Within DFT (r2SCAN), ordered Ta0.25Nb0.75P [Pmm2] ((010) plane strained biaxially by +1.2%) is found to have a longest Ta bond length in the first coordination shell of 2.549 angstrom and a strain perpendicular to the (010) plane of -0.944 %.
CdAl2 [P-3m1] was studied in DFT (PBEsol), where its K0 equals 72 GPa.
Within PBE+D3, LiAgCl2 [R-3m] is found to have an average electron effective mass of 0.54 m0.
Within LAK, BaCaHf2O6 [P4/mmm] (3 GPa) is found to have a mean atomic volume of 14.0 Å³ per atom.
Within MACE-MPA-0 (machine-learned potential), manganese(II) sulfide [Fm-3m] (2 GPa) is found to have a ΔH relative to the NiAs structure type of 1.260 meV/atom.
ordered Cd0.5Hg0.5O [P4/mmm] (+2.25% axial strain along [100] at fixed cross-section) was studied in DFT (PBEsol), where its N(E) within ~0.2 eV of EF equals 0.170 states/eV per atom, its Fermi velocity averaged over the Fermi surface equals 3.623 10⁵ m/s, its total energy per atom referenced to zero strain equals 3.372 meV/atom and its uniaxial tensile stress (negative in compression) equals 3.803 GPa.
Within r2SCAN+rVV10, La2ScAl3O9 [P-3m1] is found to have a reciprocal of the direction-averaged inverse hole effective mass of 0.800 m0.
cubic PbVO3 [Pm-3m] was studied in PW91 (remark: doubtful), where its spin polarization ratio near the Fermi energy equals 59.56 % and its largest on-site spin moment equals 1.033 μB.
Within PBEsol+D3, a free-standing 2D crystal of Bi2Br2ClI3 is found to have a heat of formation of -0.91 eV per atom.
SrMgTa2N4 [I-4m2] was studied in DFT (PBE), where its unit cell dimension a equals 4.580 angstrom, its cell length c equals 9.246 angstrom, its ρ equals 9.075 g/cm3 and its average nearest-neighbor distance equals 2.183 angstrom.
InGa2As3 [Cm] (+4.5% shear deformation between [100] and [010]) was studied in DFT (PBE), where its total energy per atom referenced to zero strain equals 4.586 meV/atom and its tangential stress equals 1.276 GPa.
Within DFT (PBEsol), Fe2CoPtNi4 [Pmm2] (+3% uniaxial deformation along [010]) is found to have a unit cell dimension a of 3.529 angstrom, a unit-cell parameter b of 3.714 angstrom, a cell length c of 6.949 angstrom, a ρ of 10.95 g/cm3, an average nearest-neighbor distance of 2.446 angstrom and a d_min(Pt–first shell) of 2.533 angstrom.
ordered Hf0.5Zr0.5N [Fdd2] was studied in PET-OMat-S (machine-learned potential), where its mean atomic volume equals 11.9 Å³ per atom.
Within DFT (r2SCAN), MoSi2C3 [P3m1] is found to have a heat of formation of 0.04 eV per atom.
Ta2Ru2IrCo3 [C2/m] was studied in MACE-MPA-0 (machine-learned potential), where its G_VRH equals 118.3 GPa and its E_VRH equals 308.9 GPa.
Pb3C2Ge [P3m1] (+1.5% uniaxial deformation along [0001]) was studied in DFT (PBE), where its N(E) within ~0.2 eV of EF equals 0.244 states/eV per atom, its total energy per atom referenced to zero strain equals 1.482 meV/atom and its uniaxial tensile stress (negative in compression) equals 0.999 GPa.
Within DFT (PBEsol), Mg4As2Se [P-6m2] (remark: doubtful: the cell is unstable against strain in DFT) is found to have a c11 of 65.50 GPa, a c12 of 43.27 GPa, a c13 of 18.71 GPa, a c33 of 86.73 GPa and a c44 of -12.50 GPa.
Al2NP [R3m] ((0001) plane strained biaxially by +1.2%) was studied in TPSS, where its mean atomic volume equals 15.4 Å³ per atom.
Zr2Al3C4 [P63/mmc] (+4.5% shear strain between [0001] and [11-20]) was studied in DFT (r2SCAN), where its average nearest-neighbor distance equals 2.094 angstrom, its d_min(Al–first shell) equals 1.931 angstrom and its longest Al bond length in the first coordination shell equals 2.069 angstrom.
Within DFT (r2SCAN), ZnCoNiO4 [Imma] (remark: doubtful: it includes the strain energy of another functional's geometry) is found to have a heat of formation of -1.38 eV per atom.
Hf3Ta3Al6C10 [P-3m1] was studied in SevenNet-l3i5 (machine-learned potential) (remark: without LO-TO splitting), where its highest Γ-point phonon frequency equals 830 cm^-1.
Within PET-OMat-S+D3(BJ) (machine-learned potential), Ga6AlP7 [R3m] (+1% uniaxial deformation along [11-20]) is found to have a total energy per atom referenced to zero strain of 0.827 meV/atom and a uniaxial tensile stress (negative in compression) of 1.286 GPa.
Within GW (G₀W₀@PBE), 2H-cuprous aluminate [P63/mmc] (-4.5% uniaxial deformation along [0001]) is found to have a calculated band gap of 3.35 eV.
Within DFT (r2SCAN), a free-standing 2D crystal of ordered Hf0.5Zr0.5S2 (using the HfTiS4 cell parameters) (remark: doubtful) is found to have an average electron effective mass of 0.38 m0.
Within RPBE, Sn3C2Ge [P63mc] (+3% biaxial strain in the (11-20) plane, other dimensions held) is found to have a N(E) within ~0.4 eV of EF of 0.213 states/eV per atom.
Hf2TaC3 [C2/m] (C2/m-ordered, unlike-pair fraction 50%) was studied in DFT (r2SCAN), where its heat of formation equals -1.07 eV per atom.
Within DFT (PBEsol), CoNiCu2 [P4mm] is found to have a net magnetic moment μ of 0.50 μ_B/atom.
HgZn2PAs [P4mm] was studied in PBE+D3(BJ), where its N(E) within ~0.2 eV of EF equals 0.325 states/eV per atom.
AlBN2 [R3m] ((0001) in-plane biaxial strain of +2%, no out-of-plane cell relaxation) was studied in DFT (PBE) (remark: doubtful), where its reciprocal of the direction-averaged inverse hole effective mass equals 0.656 m0.
Within DFT (PBEsol), ZrSi3O8 [P-4m2] ((001) plane strained biaxially by +1.5%) is found to have a unit cell dimension a of 5.559 angstrom, a cell length c of 7.837 angstrom, a ρ of 2.081 g/cm3, an average nearest-neighbor distance of 1.649 angstrom, a d_min(O–first shell) of 1.617 angstrom and a longest O bond length in the first coordination shell of 1.634 angstrom.
TaSnPt2Se8 [P2/m] was studied in rev-vdW-DF2, where its mean atomic volume equals 22.9 Å³ per atom.
BaSrZrSnO6 [F-43m] (+3% uniaxial deformation along [001]) was studied in DFT (PBEsol), where its calculated lowest direct bandgap equals 4.094 eV.